stack of MoSe2, MoSe2 and WSe2 (bottom to top) in AbA BcB CaC stacking, registry given bottom first, anions in caps, strained to a shared lattice constant a
functional: optB86b-vdW
remark: not checked against measurements; sensitive to the choice of valence shells
areal binding energy per interlayer interface: 24.89 meV/Å²

V2AlC [P63/mmc], Rh migration by the vacancy mechanism, on Al's site, paired with a vacancy of Al
functional: PBEsol on r2SCAN geometries
remark: the same calculation in r2SCAN missed its lab check; diffusion in real samples may be far faster
equilibrium-vacancy diffusion activation energy with μ_Al set to bulk Al: 4.03 eV

α-Al2O3 [R-3c], As on O's site
functional: HSE
remark: an unsure finite-size correction; the host's gap may be too narrow; not checked against measurements
trap level Et − Ev (5+/4+): 2.25 eV
trap depth Ec − Et (5+/4+): 5.87 eV

rhombohedral BaTiO₃, Bi atom occupying a Ti lattice site (BiTi)
functional: G0W0@r2SCAN + r2SCAN relaxation energies
remark: spin-orbit coupling matters here, and is left out; the host's gap is unsure; not converged with the cell's size; not checked against measurements
trap level Et − Ev (+/-): 2.02 eV

cubic perovskite SrTiO₃, interstitial K atom (Kᵢ)
functional: HSE
remark: a lower state may be missing; this method missed its lab check
most positive stable charge state: 1 e
q_min (lowest stable charge state): 0.00 e

gaseous GaFCl2, name: dichlorofluorogallium
functional: G0W0@ωB97X-D3(BJ)//ωB97X-D3(BJ)
remark: not checked against measurements
negative of the energy of occupied level 8 relative to vacuum, counted from the highest, degenerate levels grouped: 17.2 eV
negative of the energy of occupied level 9 relative to vacuum, counted from the highest, degenerate levels grouped: 25.4 eV
negative of the energy of occupied level 10 relative to vacuum, counted from the highest, degenerate levels grouped: 25.9 eV
negative of the energy of occupied level 11 relative to vacuum, counted from the highest, degenerate levels grouped: 28.7 eV
negative of the energy of occupied level 12 relative to vacuum, counted from the highest, degenerate levels grouped: 28.7 eV
negative of the energy of occupied level 13 relative to vacuum, counted from the highest, degenerate levels grouped: 36.3 eV

monoclinic Ga₂O₃, Mg atom occupying a Ga lattice site neighboring a F atom occupying an O lattice site (MgGa–FO), charge +1, spin 1/2, on the O site with 3 Ga at a mean 1.91 Å and the Ga site with 6 O at a mean 2.00 Å, about C1 symmetry, nucleus: F with 1 Ga at 1.90 Å and 1 Mg at 2.11 Å, part of the defect, 3.1 Å from the atom with the most spin
functional: PBEsol on HSE06 geometries
local spin population from Voronoi analysis: 0.000 electrons

initially bare Mo(110), then modified (added N: 3.6 per nm²), recoil ejection of N from the surface, kick along the outward normal to the N atom, which has 3 N-Mo bonds to the surface and is outermost, 0.84 nm² cell at 0 K, one trajectory after a recoil of 7.295 eV
functional: r2SCAN molecular dynamics
potential energy change at 5.59 fs: 1.78 eV
potential energy change at 12.78 fs: 4.72 eV
potential energy change at 24.02 fs: 6.16 eV
potential energy change at 40.22 fs: 6.65 eV
potential energy change at 59.87 fs: 6.82 eV

β-Si3N4(0001) with 6.0 NH2 and 6.0 NH per nm², etch step (*N)2(*NH)SiF + HF(g) + H2O(g) → (*N)(*NH)SiF2 + *NH + H2O(g) (HF breaking the Si-N back bond (to *N), with H2O as the proton's relay), 1.50 nm² cell
functional: HSE06-D3(BJ)//r2SCAN+rVV10
remark: r2SCAN+rVV10 missed its lab check on barriers; a barrierless path may exist; a better way to the gas may need less; a higher saddle may lie on the way; the saddle covers only a later part of the step
overall barrier height with desorption, max(Ej − Ei) for state j after state i: 1.52 eV

aqueous Al(OH)F(H₂O)-OAl(OH)₂(H₂O) + HF + H₃O⁺ reaction (Al–O cleavage, Al₂O₃ cluster model), pathway with the new ligand coordinating to the metal first, 3 additional explicit waters, preformed etchant complex at 1 mol/L
functional: PBE0-D3(BJ)/SMD//B3LYP-D4
remark: this method missed its lab check; includes the metal's uptake of water; the metal may hold too few waters; forms with a further bridge, which can be much lower, were left out
activation free energy from the separated reactants to the first transition state (Al–F bond formation) at 25 °C: -43.6 kJ/mol
ΔG_TS2 relative to the free reactants (Al-O breaking, T = 25 °C): -54.0 kJ/mol
G(product complex) − G(separated reactants) at 25 °C: -78.0 kJ/mol

unmodified NiAl (110) surface, ordered monolayer of the phosphonic acid C11H25O3P (R-PO(OH)2 → RPO3H* + ½ H2, R = undecyl)
functional: rev-vdW-DF2
remark: this kind of calculation missed its lab check
optimal packing density in terms of energy per molecule, comparing 3.46 and 4.33: 4.33 molecules/nm²

zircon-type HfSiO₄, Ti atom occupying a Hf lattice site (TiHf), spin state with total moment 0 μB for defect charge 0 and 1 μB for defect charge -1
functional: DD-r2SCAN
remark: such values missed their lab check
luminescence band width at 0 K for capture of an electron by the defect with charge 0: 0.60 eV
spectral width of the emission at T = 0 K (h⁺ capture, initial q = -1): 0.58 eV

SiO₂(101) (α-cristobalite, 4.9 single silanols/nm²), band of the O-H stretch of weakly hydrogen-bonded OH bonded to Si (the lower in wavenumber of 2 such; one mode per cell) at the reacting site after the step O-H* + BCl3 → O-BCl2* + HCl, cell covering 1.6 square nanometres
functional: r2SCAN+rVV10
remark: the product may have lower forms
mean bond distance of the stretching bonds: 0.967 Å
Cartesian IFC between the bonded atoms in the bond direction: 46.7 eV/Å²
H···Cl H-bond distance: 2.37 Å

anion-substituted WZ Zn₀.₆₇Mg₀.₃₃O ([S] = 8.33% of anions), zero stress, one Zn₃₂Mg₁₆O₄₄S₄ special quasirandom structure (SQS)
functional: r2SCAN+rVV10
effective CN of Zn: 3.8
average bond length of Zn: 1.990 Å
effective CN of Mg: 4.0
average bond length of Mg: 1.972 Å
effective CN of S: 4.0
average bond length of S: 2.270 Å

amorphous In-Zn mixed oxide with a molar In-to-Zn ratio of 2:1, O atom (neighbours Zn at 2.18 Å (which has 4 O), In at 2.21 Å (6 O), In at 2.23 Å (5 O), In at 2.28 Å (6 O)), quenched sample no. 5, free of defects
functional: LAK ΔSCF on r2SCAN geometries
remark: not checked against measurements; a learned potential made the glass
ΔBE(O 1s) relative to the O mean in the defect-free film: -0.16 eV

hydroxylated rutile SnO₂(110) at terminal and bridging OH coverages of 4.7 and 4.7 per nm², reaction O-H* + Sn(hmds)2 → O-Sn(hmds)* + SiMe3(NHSiMe3) (first ligand exchange; hmds = bis(trimethylsilyl)amido), cell cross-section 1.29 nm² parallel to the surface
functional: r2SCAN+rVV10
remark: crowded by its periodic images; other bonds change too; sensitive to the slab's thickness
TS distance between the H and N atoms that become bonded: 1.53 Å
TS distance between the Sn and O atoms that become bonded: 2.08 Å
TS bond length of the O–H bond that is cleaved: 1.10 Å
TS bond length of the Sn–N bond that is cleaved: 2.29 Å
minimum possible magnitude of the imaginary frequency at the saddle point: 343 cm⁻¹

CuAl₂ [I4/mcm], C16 phase, under uniaxial tensile stress along [001]
functional: GGA-PBEsol
remark: the structure may change to another form before the highest stress
true axial stress σt under 6.9% tensile strain: 6.47 GPa
true axial stress σt under 7.5% tensile strain: 6.50 GPa
true axial stress σt under 8.8% tensile strain: 6.66 GPa
true axial stress σt under 10% tensile strain: 7.56 GPa
true axial stress σt under 11.2% tensile strain: 8.38 GPa
true axial stress σt under 11.9% tensile strain: 8.26 GPa

GeO₂ glass, one He atom, min.-energy site, 1 cell, d(center–nearest atom) = 3.21 Å in pristine glass, min. contact d(He···O) = 3.21 Å
functional: rev-vdW-DF2 on r2SCAN+rVV10 geometries
remark: not checked against measurements; a learned potential made the glass
gas insertion energy E_ins (w.r.t. the free gas, negative for binding): -0.05 eV

substitutional Sb at the Si site 1.6 Å below the Ni/Si-terminated NiSi(010) surface, lattice constants ordered b < a < c
functional: RPBE on rescaled rev-vdW-DF2 geometries
remark: the same calculation in rev-vdW-DF2 missed its lab check on pure metals; metastable, as a structure with a displaced host atom lies lower
ΔE for host + SbH₃(g) → host with Sb in place of one Si + 3/2 H₂(g) + Si(s): 0.44 eV
energy change on moving the impurity to this site from an equivalent site 5.0 Å below the surface: -0.11 eV

H₃PO₄-mediated Si–O bond scission in the SiO₂ model cluster Si(OSiH₃)F₂-OSiH₃ in water, 6 additional explicit water molecules, 1 M etchant, associative mechanism
functional: ωB97M-V/SMD//B3LYP-D4
remark: this method missed its lab check
Gibbs free energy barrier at 25 °C (largest rise from the reactants or any preceding minimum): 66.9 kJ/mol
decadic logarithm of the Eyring–Polanyi rate per bond in s⁻¹ at 25 °C with etchant at 1 mol dm⁻³: 1.1
dilute-limit log k at 25 °C (k = second-order Eyring rate constant per bond in M⁻¹ s⁻¹): 1.1

a-InGaZnO₄ at a low density of 5.24 g/cm³, Ga atom (with a share of the trapped electrons; neighbours O at 1.90, 1.91 and 1.96 Å; nearest metal Zn at 2.47 Å; 1.47 Å from the defect) at an O vacancy holding one H (charge -1; as H on metal; the missing O was bonded to 1 In, 1 Ga and 1 Zn; nearest metals Ga at 1.5 Å, Zn at 1.7 Å, In at 2.3 Å, Zn at 3.0 Å and Zn at 3.3 Å)
functional: r²SCAN
remark: such values missed their lab check; a learned potential made the glass; it may ionize in a larger cell; metals trap two of the electrons, and in HSE06 such forms are almost never as stable as charge +1; the sign means little, as η is near 1
C_Q (e²qQ/h) of ⁷¹Ga: 26.3 MHz
quadrupolar asymmetry parameter ηQ: 0.93

o-Hf₀.₅Zr₀.₅O₂(100) on a-SiO₂, Si atom (bonded to 4 O at 1.56 to 1.69 Å; 2.9 Å from the defect's centre; 1.0 Å into the amorphous SiO2 from the interface) at an O vacancy with added Cl (charge +1; 0.1 Å into the amorphous SiO2 from the interface) in a stack
functional: HSE06 ΔSCF
remark: atoms' shifts narrowly missed their lab check; one small model of the interface; the alloy is an ordered stand-in; the frozen core made Si's shifts 12% too large in test molecules
defect-induced shift in the Si 2p binding energy of the same atom: 0.53 eV

amorphous Ga-Zn mixed oxide with a molar Ga-to-Zn ratio of 2:1, O atom (bonded to 2 Ga and 1 Zn; 3.01 Å from the defect) at interstitial H (charge -1; as H on metal; nearest metals Ga at 1.6 Å, Ga at 2.5 Å, Zn at 2.6 Å, Ga at 2.9 Å and Ga at 3.1 Å)
functional: LAK on r2SCAN geometries
remark: such values missed their lab check; a learned potential made the glass; usually not the lowest form at this charge
¹⁷O quadrupole coupling C_Q (eQV_zz/h): 4.89 MHz

Ni diffusion along the coincidence interface between Rh (111) and the (0001) face of β-Si₃N₄, 25:3 surface unit cells, twist angle 30°, in-plane strain in Si₃N₄ of 2% and 2%
functional: r²SCAN
remark: this method missed its lab check; an idealized interface
excess energy of Ni on a substitutional site over the most favorable Ni configuration there: 0.00 eV
energy of the Ni_Rh–v_Rh pair above the most favourable Ni configuration there: 0.69 eV
E(Ni interstitial or interstitialcy) − E(most stable Ni state there): 0.69 eV